First-principles data

[r2SCAN+rVV10] P3₂21 SiO₂(011̄1) with an I4/mcm W₅Si₃(110) overlayer: interfacial dipole = -0.91 eV
[r2SCAN] BaSi6N8 [Imm2]: refractive index for light polarized along the a axis = 2.083, nb = 2.107, nc = 2.133
[r2SCAN] Fe3Co2Ir4 [C2/m]: asymmetry parameter of the electric field gradient at Co = 0.37
[r2SCAN with HSE06 band edges] BiBO3 [P21/c], Pb on Bi's site, in the growth that favours it most: formation energy for EF in the middle of the band gap = -0.19 eV
[r2SCAN shifted to the HSE06 gap] Na₄Cr₃NpS₈ [R3̄m, No. 166]: real part of the complex refractive index at 589 nm = 1.90
[r2SCAN] MnIrPtGa [I4̄m2, No. 119]: Vzz at the Ir nucleus = 15.0 ×10²¹ V/m², asymmetry parameter of the electric field gradient at Ir = 0.00
[r2SCAN] LaMgPtAu [R3m], 197Au Mössbauer spectrum: QS(Au) = 1.94 mm/s, Vzz at the Au nucleus = 18.3 ×10²¹ V/m², asymmetry parameter of the electric field gradient at Au = 0.00
[r2SCAN+SOC] WMnAs2 [Pmn21]: magnetic anisotropy constant K = 5.38 MJ/m³, magnetic anisotropy energy (MAE) = 2.2 meV per magnetic atom, μ₀H_a = 24 T, magnetic hardness parameter κ = 4.67, upper limit of the energy product = 62 kJ/m³
[r2SCAN] La₃CoGa₂ [C2/c, No. 15]: shortest La–Co distance = 2.25 Å, shortest Co–Ga distance = 2.47 Å
[r2SCAN+rVV10] Na3IrCl7 [Cm]: splitting between the highest spin-up and highest spin-down valence states = 0.17 eV
[r2SCAN] Ti2AgAu [Pmma]: Vzz at the Au nucleus = -18.6 ×10²¹ V/m², asymmetry parameter of the electric field gradient at Au = 0.29, Au NQCC (absolute value) = 246 MHz, highest Au NQR frequency = 125 MHz
[HSE06] Ba₃MgPt₂O₉ [P6₃/mmc, No. 194]: calculated E_gap = 0.43 eV
[r2SCAN+rVV10 with HSE06 band edges] kermesite (Sb₂OS₂) [P1̄, No. 2], tellurium incorporated on the antimony sublattice (TeSb), crystallographic site 2i, (x, y, z) = (0.04, 0.67, 0.13) (remark: further charges may be stable): (0/+) donor level below the conduction band = 0.14 eV
[r2SCAN+SOC] MnSc₂Se₂S₂ [Cm, No. 8]: magnetic anisotropy constant K = 0.051 MJ/m³, magnetic anisotropy energy (MAE) = 0.048 meV per magnetic atom
[r2SCAN with HSE06 band edges] Bi₂O₂(SeO₄) [Ccce, No. 68], tin incorporated on the bismuth sublattice (SnBi), μi fixed by the host's decomposition phases (remark: further charges may be stable): E_f(q = +1, EF = E_VBM) = 0.51 eV
[r2SCAN+rVV10] V₅S₈ [P312, No. 149]: ν = 0.18, universal elastic anisotropy (AU) = 0.70
[r2SCAN+SOC] Fe₃Te₄ [R3̄, No. 148]: magnetic anisotropy constant K = 0.29 MJ/m³, magnetic anisotropy energy (MAE) = 0.099 meV per magnetic atom, μ₀H_a = 1.4 T, magnetic hardness parameter κ = 1.18, upper limit of the energy product = 52 kJ/m³
[r2SCAN+U+rVV10] K₂EuCuCl₆ [P1̄, No. 2]: atomic volume = 26.4 A^3/atom
[r2SCAN] Ru₅Ir [Cm, No. 8]: Vzz at the Ir nucleus = -2.07 ×10²¹ V/m², asymmetry parameter of the electric field gradient at Ir = 0.12, Ir NQCC (absolute value) = 40.8 MHz, highest Ir NQR frequency = 20.4 MHz
[r2SCAN] NiPd₁₂Au₆ [R3̄, No. 148]: Vzz at the Ni nucleus = -1.07 ×10²¹ V/m², asymmetry parameter of the electric field gradient at Ni = 0.00, Ni NQCC (absolute value) = 4.19 MHz, highest Ni NQR frequency = 2.10 MHz, Vzz at the Au nucleus = -1.13 ×10²¹ V/m², asymmetry parameter of the electric field gradient at Au = 0.32
[r2SCAN] LaIr₂Ga₃ [Cmcm, No. 63], Ir-193 Moessbauer spectrometry: QS(Ir) = -2.60 mm/s, Vzz at the Ir nucleus = -16.1 ×10²¹ V/m², asymmetry parameter of the electric field gradient at Ir = 0.53
[r2SCAN+rVV10] Se₂S [P2₁, No. 4]: vibrational free energy F_vib at T = 200 K = 0.0 meV atom⁻¹
[HSE06] rhombohedral LaAlO3 [R-3c], F on O's site next to a vacancy of Al (remark: a level of F_O–v_Al may be missing): metastable (2-/-) double acceptor level above the valence band = 0.87 eV, metastable (2-/-) double acceptor level below the conduction band = 4.59 eV
[r2SCAN+SOC] hexagonal Ge2Sb2Te5 [P-3m1], holes (remark: The undoped crystal's own electrons and holes change the coefficient by 10 μV/K or more up to 10¹⁸ per cm³ at 300 K, up to 10¹⁹ at 600 K and up to 10²⁰ at 900 K, and the second set's often at heavier doping and lower temperature too. Those values hang on the gap, and on giving electrons and holes the same relaxation time. r2SCAN usually makes a gap too narrow. HSE06 gives these bands a gap of 0.25 eV): maximum power factor divided by relaxation time at 300 K with a Seebeck coefficient magnitude of at least 100 μV/K = 23 ×10¹⁰ W/(m K² s)